First-principles data

| compound | symmetry | theory | remark | result | experiment |
|---|---|---|---|---|---|
| Ta2NbMn3 | P-3m1 | r2SCAN | - | ΔHf -0.08 eV/atom | - |
| disilver sulfide | Cmcm | r²SCAN+rVV10 | - | mass density 7.09 g/cm³; crystal binding energy relative to isolated atoms 3.25 eV/atom | Ag2S (P21/c): density 7317 kg/m³ (298 K), cohesive energy 3.03 eV per atom (heats of formation) |
| Al2GeSb2 | P-42m | r²SCAN+rVV10 | - | magnetic moment 0.00 μB/atom | - |
| V5Cr3O12 | I213 | r²SCAN+U | the magnetic order is undecided | magnetic moment 0.95 μB/atom | - |
| CrY | Pm-3m | r2SCAN | - | ΔHf 0.07 eV/atom | - |
| Nb7B2 | Pmma | r2SCAN | - | ΔHf -0.37 eV/atom | - |
| In2ZnAs2Te | Pmn21 | r2SCAN | - | volume 28.5 A^3/atom | - |
| BaFeAs2 | Imm2 | r2SCAN | - | site magnetic moment (max.) 2.96 Bohr magnetons; magnetisation μ0M 0.00 T; energy change from FM to the most stable non-FM ordering -318 meV per magnetic atom | - |
| InTe2 | Pmma | r²SCAN+rVV10 | - | magnetic moment 0.00 μB/atom | - |
| Be2W2C3 | R-3m | r2SCAN | - | mass density 11.44 g/cm³; formation energy with respect to competing phases 10 meV per atom; crystal binding energy relative to isolated atoms 6.84 eV/atom; DOS at the Fermi level 0.08 per eV per atom | - |
| PmScSiO5 | P21/c | r²SCAN+rVV10 | - | mass density 5.11 g/cm³; formation energy with respect to competing phases 21 meV per atom | - |
| Ir2RuO7 | Cc | r²SCAN+rVV10 | - | ΔHf -0.95 eV/atom | - |
| nickelous chloride | Fd-3m | r²SCAN+U+rVV10 | - | magnetic moment 0.67 μB/atom | - |
| barium fluosilicate | R-3m | HSE06 | - | calculated VBM–CBM gap 10.17 eV | - |
| Co4Pd6Pt4Zn | I4/mmm | PBEsol | - | modulus of elasticity in shear 88 GPa; Young's modulus (Y) 235 GPa | - |
| Si3O6Br | C2/m | a fit to the RPA's screening (on r²SCAN's bands) | - | screening parameter μ 1.22 Å⁻¹ | - |